First-principles data

At the r2SCAN level, Re on Mg's site in MgO in Fm-3m (charge +2, 3 unpaired electrons) shows a d_Re–O (6 nearest O) of 2.05 angstrom and a spring constant along the Re–O axis for each of the 6 nearest O atoms of 10.6 eV/Å².